Calculated properties

| Formula | Space group | System | Theory | Result |
|---|---|---|---|---|
| RbAg3S2 | C2/m | - | TASK | computed widest gap near the Fermi level 1.200 eV; computed gap between filled and empty levels 1.200 eV |
| Sn2Te3 | No. 166 | neutral H at an interstitial site, 35-atom cell | DFT-HSE06 | density of states within about 0.4 eV of the Fermi level 0.425 states/eV per atom |